First-principles data

anosovite-type Ta3N5 / PBE0 / highest phonon at Γ with LO-TO splitting 982 cm⁻¹